{"compound": "gaseous RuO2I2", "system": "name: diiododioxoruthenium", "method": "B2GP-PLYP-D3(BJ)//ωB97X-D3(BJ)", "remark": "not checked against measurements", "IE_ad (rearranged cation structure) [eV]": 9.20, "adiabatic electron affinity [eV]": 2.73}
{"compound": "Yb-substituted wurtzite GaN (16.7% cation-site substitution)", "system": "stress-free, one quasi-random Ga40Yb8N48 cell, lowest unconstrained path found for polarization reversal in 48 formula units", "method": "HSE06 on r2SCAN+rVV10 geometries", "remark": "4f levels left out", "theoretical energy band gap (at the transition state) [eV]": 2.9}
{"compound": "a-InGaZnO₄ with OH coverage of 6.9 nm⁻²", "system": "surface Ga atom (bonded to 4 O, and to O of the adsorbate; 2.4 Å below the adsorbate-free surface's top heavy atom) beside intact adsorbed HCOOH, coverage 0.86 per nm²", "method": "r2SCAN+rVV10", "remark": "one small patch, and a learned potential made the glass; the surface is metastable, as it has a lower form", "shortest Ga–O bond [Å]": 1.85, "length of the longest gallium–oxygen bond [Å]": 1.94, "bond length between surface Ga and adsorbate O [Å]": 2.19}
{"compound": "α-SnO", "space_group": "P4/nmm", "system": "Y on Sn's site next to interstitial H, charge 0, C4v symmetry, atom: the defect's H, with 1 Y as neighbours", "method": "DFT (r2SCAN)", "highest single-atom vibrational wavenumber with all other atoms frozen [cm^-1]": 1359, "Einstein-oscillator wavenumber ν̃_E for one atom vibrating along its second-stiffest axis in an otherwise rigid lattice [cm^-1]": 558, "Einstein-oscillator wavenumber ν̃_E for one atom vibrating along its axis of smallest force constant in an otherwise rigid lattice [cm^-1]": 549}
{"compound": "Cr–Ni pair (neutral atoms, isolated)", "system": "lowest electronic state found, relative to the separate atoms", "method": "scalar-relativistic PBE0", "remark": "not checked against measurements", "interaction energy at a separation of 1.2 Å [eV]": 23.06, "interaction energy at a separation of 1.3 Å [eV]": 13.76, "interaction energy at a separation of 1.4 Å [eV]": 8.076, "interaction energy at a separation of 1.5 Å [eV]": 4.660, "interaction energy at a separation of 1.6 Å [eV]": 2.596, "interaction energy at a separation of 1.8 Å [eV]": 0.473}
{"compound": "(CH₃)₃CNH₂* dissociation to CH₃C(CH₂)(CH₃)NH₂* + H* at the (111) surface of nickel", "method": "harmonic transition-state theory on RPBE//rev-vdW-DF2", "log10 of the forward rate constant in s⁻¹ at 200 °C": 2.3, "log10 of the forward rate constant in s⁻¹ at 300 °C": 4.0, "log10 of the forward rate constant in s⁻¹ at 400 °C": 5.3, "300 °C reverse rate constant per site at unit coverages, log10(k/s⁻¹)": 8.8, "reactive sticking coefficient at 300 °C (log10)": -12.0}
{"compound": "a-HfO₂ with OH coverage of 6.7 nm⁻²", "system": "C atom (bonded to H and 2 O) of intact adsorbed HCOOH, coverage 0.84 per nm²", "method": "r2SCAN ΔSCF on r2SCAN+rVV10 geometries", "remark": "not checked against measurements; one small patch, and a learned potential made the glass; at best metastable, as a reacted form is lower; less sure, as electrons probably drifted into a level that the hole pulls down", "E_B(C 1s) − E_B(C 1s of gaseous HCOOH, site bonded to H and 2 O) [eV]": -2.06, "final-state (screening) part of the C 1s shift (relative to C bonded to H and 2 O in gaseous HCOOH) [eV]": -2.40}
{"compound": "trimolybdenum silicide", "space_group": "No. 223", "method": "RPBE on rescaled r2SCAN geometries", "remark": "not checked against measurements", "area-normalized bulk ballistic conductance G_bal/A along [100] at 300 K [×10¹⁵ S/m²]": 0.804}
{"compound": "clean (0001) surface of ruthenium", "system": "S atom (bonded to 2 C, and to Ru of the surface) of intact adsorbed thiophene, coverage 0.99 per nm²", "method": "RPBE ΔSCF on r2SCAN+rVV10 geometries", "remark": "its lab check passed, but had no case like this; at best metastable, as a reacted form is lower", "S 2p3/2 core-level binding energy (CLBE, Fermi-level reference, aligned to one measured peak) [eV]": 163.42}
{"compound": "amorphous mixed oxide of indium, gallium and zinc in the atomic proportions 10:1:1", "system": "In atom (bonded to 6 O at 2.17 to 2.28 Å), defect-free, quenched sample 2", "method": "HSE06 on r2SCAN geometries", "remark": "such values missed their lab check, which had only other elements; a learned potential made the glass", "¹¹⁵In quadrupole coupling C_Q (eQV_zz/h) [MHz]": -148}
{"compound": "Ge interstitial in hydrogenated amorphous silicon carbonitride (a-SiCN:H, 39 at.% H)", "system": "Fermi level at mid-gap", "method": "PBEsol on r2SCAN geometries", "remark": "not checked against measurements; the glass is a bond-switching model; no lower charge was tried", "equilibrium charge state [e]": 0.00}
{"compound": "SiO₂(101) (α-cristobalite, single SiOH: 4.9 nm⁻²)", "system": "C atom (in C8H24N4Ta; bonded to 3 H and N; one of 8 alike) of the adsorbed product of the step O-H* + Ta(NMe2)5 → O-Ta(NMe2)4* + HNMe2, coverage 0.61 per nm²", "method": "PBEsol ΔSCF on r2SCAN+rVV10 geometries", "remark": "its lab check passed, but had no case like this; the product may have lower forms", "C 1s XPS binding energy referred to the vacuum level of the surface before adsorption and calibrated to a single measured peak [eV]": 291.05}
{"compound": "Ta_W defect in a free-standing 2H-WTe₂ monolayer", "method": "rev-vdW-DF2", "remark": "such values missed their lab check", "E(0/−) - E_VBM [eV]": 0.35, "E_CBM - E(0/−) [eV]": 0.74, "vacuum-referenced (0/-1) charge transition level [eV]": -4.54}
{"compound": "Si dangling bond (three O back bonds) near the SiO₂/Si(001) interface (model 3)", "system": "3.6 Å into the amorphous SiO2 from interface 2, total charge 0, reaction: Si• + H2 → Si-H + H", "method": "HSE06 + transition-state theory with a kT/h prefactor", "remark": "one path at one site in one model; this method missed its lab check", "log10 k_f (k_f in s⁻¹, ZPE-corrected) at 125 °C": 8.6, "log10 k_f (k_f in s⁻¹, ZPE-corrected) at 400 °C": 10.6}
{"compound": "Zn–Sn pair (neutral atoms, isolated)", "system": "lowest electronic state found, spin-unrestricted", "method": "scalar-relativistic r2SCAN", "2M_S at R = 0.8 Å": 0.00, "2M_S at R = 0.9 Å": 0.00, "2M_S at R = 1 Å": 2, "2M_S at R = 1.1 Å": 2, "2M_S at R = 1.2 Å": 2, "2M_S at R = 1.3 Å": 2}
{"compound": "3-atom Ru cluster on the bare TiN(100) surface", "system": "lowest flat-lying form", "method": "r2SCAN+rVV10", "minimum Ru–Ru distance within the cluster [Å]": 2.53, "shortest adsorbate–N(surface) distance [Å]": 1.89, "Σq_Bader over the cluster atoms [e]": -1.02, "total Hirshfeld spin moment of the cluster [Bohr magnetons]": 0.0, "cluster/support interaction energy with the isolated cluster kept at its adsorbed geometry (positive for attraction) [eV]": 9.13}
{"compound": "anatase (titanium dioxide)", "system": "substitutional iron on the titanium site, in the growth that favours it most, with chemical potentials relative to the elements of -2.59 eV for Fe and -7.8 eV for Ti", "method": "r2SCAN with HSE06 band edges", "remark": "not converged with the cell's size; not checked against measurements", "formation energy in the -2 charge state with the Fermi level at the valence band maximum [eV]": 6.26}
{"compound": "gas-phase transition structure for abstraction by H from SiH₄, forming SiH₃ and H₂", "system": "doublet path", "method": "ωB97X-D3(BJ)", "Si···H separation in the bond undergoing cleavage [Å]": 1.59, "breaking-bond Si-H MBO": 0.73, "H···H distance (forming bond) [Å]": 1.19, "Mayer bond-order index for the developing H-H bond": 0.20}
{"compound": "Rh₃Si₂Y", "space_group": "No. 191", "system": "r2SCAN structure", "method": "PBEsol + Boltzmann transport with a constant mean free path", "remark": "not checked against measurements", "three-axis average of the transverse orbital MR at a field-mean free path product of 100 T nm [%]": 1.6, "three-axis average of the transverse orbital MR at a field-mean free path product of 1000 T nm [%]": 31, "longitudinal orbital MR ratio [ρ(B) − ρ(0)]/ρ(0) at Bℓ = 100 T nm, three-axis mean [%]": 0.62, "longitudinal orbital MR ratio [ρ(B) − ρ(0)]/ρ(0) at Bℓ = 1000 T nm, three-axis mean [%]": 12}
{"compound": "clean (100) surface of germanium with p(2×2) ordering of buckled dimers", "system": "surface Ge atom (bonded to H and 3 Ge; 0.4 Å below the adsorbate-free surface's top heavy atom) beside reacted trisilylamine (split into H8NSi3 (on Ge) and H (on Ge)), coverage 0.78 per nm²", "method": "HSE06 ΔSCF on r2SCAN+rVV10 geometries", "remark": "its lab check passed, but had no case like this; a 3p hole stands in for the 3d one; other products may be lower", "Ge 3d5/2 XPS binding energy referred to the vacuum level of the surface before adsorption and calibrated to a single measured peak [eV]": 33.89, "Ge 3d5/2 BE shift from the substrate signal [eV]": 0.07}
{"compound": "Si(111), with one CH3 on each top Si atom", "system": "recoil ejection of Si(CH3) from the surface, kick along the outward normal to the group Si(CH3) as a whole, which has 3 Si-Si bonds to the surface and whose Si lies 2.30 Å below the highest atom, 1.15 nm² cell at 0 K, one trajectory after a recoil of 8.971 eV", "method": "r2SCAN molecular dynamics", "magnetic moment enclosed by the atom-centred spheres of the Si(CH₃) at a simulation time of 8.43 fs [Bohr magnetons]": 0.00, "magnetic moment enclosed by the atom-centred spheres of the Si(CH₃) at a simulation time of 17.26 fs [Bohr magnetons]": 0.00, "magnetic moment enclosed by the atom-centred spheres of the Si(CH₃) at a simulation time of 29.26 fs [Bohr magnetons]": 0.00, "magnetic moment enclosed by the atom-centred spheres of the Si(CH₃) at a simulation time of 44.26 fs [Bohr magnetons]": 0.38, "magnetic moment enclosed by the atom-centred spheres of the Si(CH₃) at a simulation time of 65.26 fs [Bohr magnetons]": 0.20, "magnetic moment enclosed by the atom-centred spheres of the Si(CH₃) at a simulation time of 90.76 fs [Bohr magnetons]": 0.27}
{"compound": "PH2 adsorbed on Si-terminated hexagonal MoSi2(10-11)", "method": "rev-vdW-DF2", "remark": "the surface itself rearranges", "sum of net atomic Bader charges over the adsorbate [e]": -0.42, "ΔΦ upon adsorption (1 adsorbate per 1.07 nm²) [eV]": -0.44, "highest unscaled harmonic adsorbate frequency ω_max [cm^-1]": 2326}
{"compound": "TiN(111) with a full O layer on the sites of the next N layer and one third of the O terminated by H, versus amorphous HfO₂ (6.7 OH/nm²)", "system": "initial uptake of MoO2Cl2 after the inhibitor (dimethylamino)trimethylsilane (100 Pa; a layer with a one-molecule gap in each cell wherever it stays), precursor at 10 Pa", "method": "transition-state theory on rev-vdW-DF2//r2SCAN+rVV10 (no better than guessing on published processes)", "remark": "this method missed its lab check on sticking probabilities; first steps on ideal surfaces, not a film's selectivity; one patch of a glass that a learned potential made; the limits are for a further step that takes 1 s or no time; this approach missed its lab check on selectivity; uptake on oxidised TiN is rough", "lower limit of log10 of the uptake rate on oxidized TiN over that on HfO₂ at 250 °C": -2.2, "upper limit of log10 of the uptake rate on oxidized TiN over that on HfO₂ at 250 °C": 0.6}
{"compound": "hydrogen-free silicon oxycarbide glass with 9 atomic percent carbon (simulated as Si₄₂C₁₀O₆₄)", "system": "one triplet O2 molecule, at one cell's bottleneck, in a ring of 10 Si, 1 C and 9 O atoms, centred 2.35 Å from the nearest atom of the undisturbed glass, closest contact O to O 2.49 Å", "method": "r2SCAN+rVV10", "remark": "not checked against measurements; the glass is a bond-switching model; the search can miss sites where the gas takes an electron or reacts", "bottleneck energy of the easiest permeation path through the glass, relative to the permeant in vacuum [eV]": 0.31, "migration energy E_m (deepest site to the peak of the lowest-barrier path across the glass) [eV]": 0.63, "ZPE-corrected minus uncorrected permeation barrier [eV]": 0.04}
{"compound": "amorphous SiBCN with 8% H (modelled as Si28B24N54C8H10)", "system": "one He atom, at one cell's bottleneck, in a ring of 5 Si, 2 B and 7 N atoms, centred 1.64 Å from the nearest atom of the undisturbed glass, closest contact He to H 1.75 Å", "method": "r2SCAN on r2SCAN+rVV10 geometries", "remark": "not checked against measurements; the glass is a bond-switching model", "bottleneck energy of the easiest permeation path through the glass, relative to the permeant in vacuum [eV]": 0.31, "migration energy E_m (deepest site to the peak of the lowest-barrier path across the glass) [eV]": 0.31}
{"compound": "gas-phase silylation Ni(CH2CHCH2)Cp + SiH4 → Ni(SiH3)Cp + CH3CHCH2", "method": "ωB97X-D3(BJ)", "triplet-path activation entropy from the free reactants (298 K, 1 bar) [J/(mol K)]": -120.8, "ZPE correction to ΔH‡ (triplet surface, relative to separated reactants) [kJ mol⁻¹]": -2.8}
{"compound": "Sn_Mo defect in a free-standing 2H-MoS₂ monolayer", "method": "r2SCAN+rVV10", "lowest-energy charge state for a mid-gap Fermi level [e]": 0.00}
{"compound": "Pca2_1 Hf₀.₅Zr₀.₅O₂:(Y,Ce) with 6.25% Y and 3.12% Ce on the cation sublattice and 1.56% charge-compensating V_O on the O sublattice", "system": "stress-free, one quasi-random Zr15Hf14Y2CeO63 cell, lowest unconstrained path found for polarization reversal in 32 formula units", "method": "r2SCAN+rVV10", "remark": "not checked against measurements", "energy barrier for polarization reversal [meV per formula unit]": 35.5}
{"compound": "NO adsorbed on the Si-terminated CoSi₂(111) surface precovered with 16.1 Si atoms/nm²", "system": "1.12 nm² cell", "method": "RPBE//rev-vdW-DF2", "remark": "the same calculation in rev-vdW-DF2 missed its lab check on clean surfaces", "adsorption energy E_ads (negative = bound) [eV]": -0.26, "change in adsorption energy relative to the clean surface (positive = weaker binding) [eV]": 0.77}
{"compound": "amorphous HfO₂ on an amorphous SiO₂ substrate", "system": "Si atom (bonded to 3 O at 1.65 to 1.74 Å and 1 Ti at 2.61 Å; bonded to the added Ti; 1.3 Å into the amorphous SiO2 from the interface) at Ti on Hf's site (charge -4; spin moment 2 μB; at the interface) in a stack", "method": "PBEsol ΔSCF on HSE06 geometries", "remark": "atoms' shifts narrowly missed their lab check; one small model of the interface; the mean of any spin-split line; includes a wider rearrangement of the stack; atoms move off their sites; the frozen core made Si's shifts 12% too large in test molecules", "ΔBE(Si 2p) vs. the interior mean of defect-free amorphous SiO₂ [eV]": -2.56}
{"compound": "amorphous HfF4", "system": "reaction Hf* + 4 F* + 3 Hacac(g) → Hf vacancy + HfF(acac)3(g) + 3 HF(g) at a top Hf atom (originally bonded to 6 F), 1.39 nm² cell", "method": "rev-vdW-DF2//r2SCAN+rVV10", "remark": "r2SCAN+rVV10 missed its lab check on which materials etch; one site of one small amorphous model", "ΔE_rxn per atom removed (overall reaction) [eV]": 2.24}
{"compound": "nickel disilicide", "space_group": "No. 225", "system": "suspended (111)-oriented film, 0.62 nm in thickness,, 6 atomic layers, both faces Si-terminated and cut 0.78 Å above the next Ni layer, with 8 Cl atoms/nm² adsorbed in an ordered layer on the top face, 300 K, current along [10-1]", "method": "PBEsol on rescaled r2SCAN geometries", "remark": "not checked against measurements", "ballistic-limit G/W (chemical potential shift Δμ = -0.2 eV) [G₀/nm]": 6.98, "ballistic-limit G/W (chemical potential shift Δμ = -0.1 eV) [G₀/nm]": 7.08, "ballistic-limit G/W (chemical potential shift Δμ = +0.1 eV) [G₀/nm]": 3.76, "ballistic-limit G/W (chemical potential shift Δμ = +0.2 eV) [G₀/nm]": 3.38}